compound; method; result
CuZn(110)/baddeleyite-type HfO2(−111) interface; r2SCAN+rVV10 with HSE06 band edges; n-type SBH 2.00 eV
AlSb/In0.75Al0.25As0.75Sb0.25 on GaSb(110); HSE06 with spin–orbit coupling; "conduction-band edge of In0.75Al0.25As0.75Sb0.25 above that of AlSb -1.039 eV; valence-band edge of AlSb above that of In0.75Al0.25As0.75Sb0.25 0.121 eV; calculated band gap Eg of AlSb 1.433 eV; calculated band gap Eg of In0.75Al0.25As0.75Sb0.25 0.515 eV"
Al0.5Ga0.5As0.4375P0.5625/Zn0.125Cd0.25Mg0.625S on Ge(110); HSE06 with spin–orbit coupling; "valence-band edge of Al0.5Ga0.5As0.4375P0.5625 above that of Zn0.125Cd0.25Mg0.625S 1.875 eV; calculated band gap Eg of Al0.5Ga0.5As0.4375P0.5625 1.975 eV; calculated band gap Eg of Zn0.125Cd0.25Mg0.625S 3.559 eV"
Ia-3 In2O3(110) on P21/c Ba3As14(010); r2SCAN+rVV10; "work of separation 0.80 J m-2; shortest nearest-neighbor distance across the interface 2.55 Å; interface dipole potential -0.98 eV"